Simulation summary

[LDA] Be-substituted wurtzite ZnO (8.33% cation-site substitution), (0001) epitaxial film, -2% biaxial strain, alloy modeled by one Zn44Be4O48 SQS (remark: not checked against measurements): lattice constant a = 3.079 Å, lattice constant c = 5.179 Å
[PBEsol] ruthenium cluster (n = 4) on a monolayer MoSe2 support, lowest-energy geometry found, no chemical reaction with the support (remark: the same calculation in r2SCAN+rVV10 missed its lab check): binding energy per atom against isolated adatoms (positive if bound) = 1.37 eV, energy to detach one atom as an isolated adatom = 2.46 eV, energy per atom relative to the bulk metal = 3.06 eV, binding energy per atom against free atoms (positive if bound) = 4.71 eV
[transition-state theory on ωB97M-V//r²SCAN+rVV10] methylated a-SiO2 representing SiOCH, with surface densities of 2.8 nm⁻² for Si-CH3 and 1.4 nm⁻² for OH, reaction [CHO2]* + Ru(tmm)(CO)3 → [CHO2]Ru(tmm)(CO)2* + CO (Ru(tmm)(CO)3 = tricarbonyl(trimethylenemethane)ruthenium) at a full inhibitor layer of HCOOH (bound by HCOOH + OH* → CHO2* + H2O; 1.4 per nm²), less one molecule per cell,, lateral cell area 1.45 nm², under 10 Pa of gas (remark: not checked against measurements; from a constrained structure, not a true saddle; one patch of a glass that a learned potential made; the slab may have a lower form; with estimated vibrations): log10 of the net rate per site in s⁻¹, ignoring competing reactions (150 °C) = -17.4, log10 of the net rate per site in s⁻¹, ignoring competing reactions (250 °C) = -14.2, log10 of the net rate per site in s⁻¹, ignoring competing reactions (350 °C) = -12.0
[HISS] Cl on O's site in amorphous In-Ga-Zn oxide (In:Ga:Zn = 4:1:1), at an O site originally bonded to In at 2.12 Å, In at 2.15 Å, In at 2.17 Å, In at 2.20 Å (remark: a learned potential made the glass; not checked against measurements; one site in one model): reaction energy of filling the O vacancy (negative if favourable) (from ½Cl2, charge 0 when empty and +1 when filled, Fermi level at the conduction band minimum) = -1.89 eV, reaction energy of filling the O vacancy (negative if favourable) (from ½Cl2, charge +2 when empty and +1 when filled, Fermi level at the conduction band minimum) = -0.86 eV
[LDA] polar orthorhombic (Pca21) ZrO2 with C on 3.12% of the cation sites, stress-free, one quasi-random Zr31CO64 cell (remark: not checked against measurements): mean optical permittivity = 5.41
[ωB97M-V//ωB97X-D3(BJ)] electron-induced gas-phase heterolytic cleavage of SiCl3(OCH2CF3) to SiCl3⁻ and OCH2CF3⁺ with rearrangement of the cation (remark: not checked against measurements): thermochemical threshold energy at 0 K = 9.80 eV
[transition-state theory on optB88-vdW//r²SCAN+rVV10] clean Ru(0001) surface, tricarbonyl(1,3-cyclohexadiene)ruthenium adsorbed on a full inhibitor layer of (dimethylamino)trimethylsilane (bound by SiMe3(NMe2) → SiC5H14N* + ½ H2; 1.9 per nm²), lateral cell area 1.57 nm², under 10 Pa of gas (remark: not checked against measurements; it binds more strongly between the inhibitors; with estimated vibrations): log10 of the equilibrium fractional coverage by the intact molecule, ignoring reactions (250 °C) = -9.2
[r²SCAN] Si dangling bond (backed by three C) with added SH near the interface of SiO2 on the polar faces of 4H-SiC, 0.8 Å deep in 4H-SiC, interface 1, Si-face (0001) 4H-SiC/SiO2 (remark: one site in one model; the passivant also bonds to other atoms; this method missed its lab check): S-H bond length (charge state 0) = 1.345 Å, harmonic S-H stretch wavenumber (charge state 0) = 2653 cm-1, anharmonic S-H stretch wavenumber (charge state 0) = 2556 cm-1, harmonic S-D stretch wavenumber (charge state 0) = 1905 cm-1, anharmonic S-D stretch wavenumber (charge state 0) = 1855 cm-1
[detailed balance with unit sticking on optB88-vdW//rev-vdW-DF2] Al(CH3CH(CH2)CH3)2Cp adsorbed on Al-terminated θ-CuAl2(001) (remark: the same calculation in rev-vdW-DF2 missed its lab check on binding energies): log10 of the desorption rate constant in s⁻¹ (200 °C) = 4.3, log10 of the desorption rate constant in s⁻¹ (300 °C) = 7.0, log10 of the desorption rate constant in s⁻¹ (400 °C) = 8.8
[LC-ωPBE-D3(BJ)/SMD//B3LYP-D4] HF-assisted Si(NH2)3-NHSiH3 + H2O reaction (aqueous Si–N cleavage, silicon nitride cluster model), microsolvated by 3 extra waters, 1 mol/L etchant, associative route (remark: this method missed its lab check; ωB97M-V's Si-N barriers are far below those from measured etch rates): Gibbs energy barrier at 25 °C (largest rise from the reactants or any minimum reached first) = 31.7 kJ/mol, log10 of the Eyring rate per bond in s⁻¹ (25 °C, 1 mol/L of etchant) = 7.2
[r²SCAN ΔSCF on r²SCAN+rVV10 geometries] amorphous Al2O3 with 7.2 OH per nm², C atom (bonded to 2 H and 2 C; C-C 1.48 to 1.52 Å) of intact adsorbed butanal, coverage 0.90 per nm² (remark: one small patch, and a learned potential made the glass; the surface is metastable, as it has a lower form; less sure, as electrons probably drifted into a level that the hole pulls down): core-level C 1s binding energy (from the vacuum level of the adsorbate-free surface, calibrated to one measured line) = 291.31 eV
[ωB97M-V//ωB97X-D3(BJ)] gas-phase electron-impact dissociative ionization NbCl5(AsH3) + e⁻ → Cl⁺ + NbCl4(AsH3) + 2e⁻ (remark: not checked against measurements): thermochemical threshold energy at 0 K = 15.74 eV
[ωB97M-V//r²SCAN+rVV10] (001) surface of SnF4, reaction Sn* + 4 F* + CH4(g) → Sn vacancy + SnF3(CH3)(g) + HF(g) at a top Sn atom (originally bonded to 6 F), periodic surface cell, 1.65 nm² in area (remark: r2SCAN+rVV10 missed its lab check on which materials etch): overall reaction energy per atom removed = 4.50 eV
[r²SCAN+rVV10] free-standing (101) slab of polar orthorhombic (Pca21) HfO2 with 8 cation layers, polar axis [001], 1 added O (peroxo) per side per 36 Å² cell (remark: not checked against measurements; it may have no barrier to the lower form; only metastable): mean bond length of peroxide O bound to 3 cations (at the polarization's positive face) = 2.27 Å, mean Bader charge of peroxide O bound to 3 cations (at the polarization's positive face) = -0.77 e
[ωB97X-D3(BJ)] transition state of the gas-phase silylation Rh(hfac)(CO)2 + SiH4 → Rh(SiH3)(CO)2 + Hhfac, singlet path; Hhfac: hexafluoroacetylacetone (enol), hfac: hexafluoroacetylacetonate: H-O distance (forming bond) = 1.72 Å, H-O Mayer bond order (forming bond) = 0.08
[r²SCAN + T-matrix and Boltzmann transport] monoclinic zirconium(IV) oxide, Sn_Zr defect, electrically neutral, 1x10^20 defects/cc (remark: this method missed its lab check; the host's anharmonic force constants fit less well than usual): mean phonon-defect scattering rate from the mass change alone (1.5 THz) = 0.051 ns⁻¹, mean phonon-defect scattering rate from the mass change alone (2 THz) = 0.18 ns⁻¹, mean phonon-defect scattering rate from the mass change alone (3 THz) = 1.7 ns⁻¹, mean phonon-defect scattering rate from the mass change alone (4 THz) = 6.2 ns⁻¹, mean phonon-defect scattering rate from the mass change alone (6 THz) = 7.0 ns⁻¹, mean phonon-defect scattering rate from the mass change alone (8 THz) = 7.6 ns⁻¹
[r²SCAN+rVV10] monoclinic (P21/c) Hf0.5Zr0.5O2 with Gd on 3.12% of the cation sites, Sc on 3.12% of the cation sites and compensating vacancies on 1.56% of the O sites, stress-free, one quasi-random Hf15Zr15GdScO63 cell: mean Born effective charge of Gd = 3.98 e, mean Born effective charge of Hf = 5.15 e, mean Born effective charge of Zr = 5.23 e, mean Born effective charge of Sc = 3.80 e, mean Born effective charge of O = -2.60 e
[r²SCAN+rVV10] one Na atom on free-standing pristine monolayer h-BN, at 2% biaxial tension (remark: this method missed its lab check): binding energy (at its deepest site, against the free atom, positive if bound) = 0.14 eV, energy relative to the free atom (at the transition state for passing through) = 8.98 eV, energy relative to bulk Na (at its deepest site) = 0.99 eV, energy relative to bulk Na (at the transition state for passing through) = 10.11 eV
[LAK on r²SCAN geometries] a-In–Ga–Zn–O with cation ratio In:Ga:Zn = 1:4:1, Ga atom (neighbours O at 1.86, 1.91, 1.92, 1.94 and 1.98 Å; nearest metal Zn at 2.74 Å; 4.76 Å from the defect) at an O vacancy holding one H (charge 0; as H on metal; the missing O was bonded to 1 In and 3 Ga; nearest metals Ga at 1.8 Å, Ga at 2.0 Å, Ga at 2.4 Å, In at 2.5 Å and Ga at 3.3 Å) (remark: a learned potential made the glass; this form is never the stable one in HSE06): net s spin on the atom (in its PAW sphere) = 0.002 electrons, net p spin on the atom (in its PAW sphere) = 0.003 electrons, net d spin on the atom (in its PAW sphere) = 0.001 electrons
[r²SCAN] sulfur impurity at the CSL Σ3 (112)[1-10] symmetric tilt boundary in face-centred cubic rhodium, segregation site: most open Rh, boundary area per solute atom = 0.71 nm² (remark: this method missed its lab check): segregation energy from a substitutional site in bulk Rh (negative if bound) = -0.64 eV
[B2GP-PLYP-D3(BJ)//ωB97X-D3(BJ)] the gas-phase dissociative ionization e⁻ + WH2Cl4 → WH2Cl3⁺ + Cl + 2 e⁻ (remark: not checked against measurements): thermochemical threshold energy at 0 K = 10.91 eV
[ωB97M-V//ωB97X-D3(BJ)] gaseous GaMe2(OEt), name: ethoxodimethylgallium: O 2p share of the orbital emptied by vertical ionization = 72 %, C 2p share of the orbital emptied by vertical ionization = 14 %, H 1s share of the orbital emptied by vertical ionization = 7 %, Ga 4p share of the orbital emptied by vertical ionization = 4 %, root-mean-square radius of the orbital emptied by vertical ionization = 1.4 Å
[PBEsol ΔSCF on r²SCAN geometries] monoclinic HfO2(001) sandwiched between TaN(001) electrodes, O atom (bonded to 2 Hf at 2.05 to 2.12 Å and 2 Ta at 2.27 to 2.49 Å; 1.8 Å into the monoclinic HfO2(001) from the electrode's outer plane) in a stack (remark: atoms' shifts narrowly missed their lab check; one small model of the interface; the stack has a lower, rebuilt form; the shift's zero is unsure by a few tenths of an eV): core-level O 1s binding-energy shift (relative to the mean line 3 to 5.5 Å from the metal in the monoclinic HfO2(001)) = -0.16 eV, initial-state part of the O 1s shift (relative to the mean line 3 to 5.5 Å from the metal in the monoclinic HfO2(001)) = 0.20 eV, final-state (screening) part of the O 1s shift (relative to the mean line 3 to 5.5 Å from the metal in the monoclinic HfO2(001)) = -0.36 eV
[PBE0-D3(BJ)//ωB97X-D3(BJ)] gaseous Ga(EtCp)Me, name: (ethylcyclopentadienyl)(methyl)gallium (remark: not checked against measurements): vertical ionization energy = 6.68 eV, adiabatic ionization energy = 5.18 eV, vertical electron affinity = 0.69 eV, adiabatic electron affinity (the anion is rearranged) = 1.56 eV, anion vertical detachment energy (the anion is rearranged) = 2.21 eV
[r²SCAN+rVV10] (111) surface of SrF2, ligand transfer F* + Al(CH3)3 → CH3* + AlF(CH3)2, which hands CH3 to a top Sr atom (originally bonded to 7 F), periodic surface cell, 1.29 nm² in area (remark: not checked against measurements; the ligand ends on another atom): reaction energy (from the separated reactants to the separated products) = 1.03 eV
[ωB97M-V//r²SCAN+rVV10] bulk Ga2O3 in C2/m, etch reaction 1/2 Ga2O3(s) + 3 HCl(g) + CO(g) → GaCl3(CO)(g) + 1.5 H2O(g) (remark: only r2SCAN+rVV10 has a lab check's verdict): overall reaction energy per atom removed = -0.26 eV
[HSE06 ΔSCF on r²SCAN geometries] amorphous Ga-Zn oxide (Ga:Zn = 1:1), Zn atom (with a share of the trapped electrons; neighbours O at 2.00, 2.01 and 2.06 Å; nearest metal Ga at 2.56 Å; 1.79 Å from the defect) at an O vacancy (charge 0; the missing O was bonded to 1 Ga and 3 Zn; nearest metals Zn at 1.5 Å, Ga at 1.7 Å, Zn at 1.8 Å, Zn at 2.5 Å and Ga at 3.3 Å) (remark: not checked against measurements; a learned potential made the glass): core-level Zn 2p binding-energy shift (relative to its element's mean in the defect-free film) = 0.26 eV
[RPBE on r²SCAN geometries] amorphous Ta36Si14N50 with one added La atom, geometry-optimized from the largest cavities, site average (remark: the same calculation in r2SCAN missed its lab check; a learned potential made the glass; other atoms move most in some hops; the glass settled further at some sites; single hops understate the barrier to diffusion): barrier of the easiest single hop = 3.06 eV, solution energy at the easiest hop's saddle (against bulk La) = 1.85 eV
[HSE06 (relaxed in HSE06)] Cl_O in a-In2O3, O site initially coordinated by four In (2.09, 2.14, 2.21, 2.27 Å), Fermi level at the CBM, chemical potentials from ½Cl2 and ½O2 (remark: a learned potential made the glass; not checked against measurements; one site in one model; includes a lasting rearrangement of the glass): formation energy (charge -1) = 3.42 eV
[r²SCAN+rVV10//rev-vdW-DF2] Al(N(CH3)2)Br2 adsorbed on Al-terminated Al3Ti(110) (remark: the same calculation in rev-vdW-DF2 missed its lab check on binding energies): harmonic free energy of adsorption at 10 Pa (200 °C) = -1.24 eV, harmonic free energy of adsorption at 10 Pa (300 °C) = -0.95 eV, harmonic free energy of adsorption at 10 Pa (400 °C) = -0.66 eV
[PBE0-D3(BJ) on r²SCAN+rVV10 geometries] a-TiO2, reaction Ti-O + NH3 → Ti-NH2 + H-O of one molecule with one Ti-O bond, attack on Ti bonded to 6 O, cleaving one typical 2.02 Å bond to O that links 3 Ti, at 109° and 129° to that bond (remark: not checked against measurements; a learned potential made the glass; other bonds change too; the search is unsure in glasses with a metal): energy of the molecule beside the bond before it reacts (relative to the free gas and the empty glass) = 1.44 eV
[r²SCAN] Zn2SrGe2 in No. 139, cell and coordinates from the r²SCAN meta-GGA: mean Fermi velocity = 8.21 ×10⁵ m/s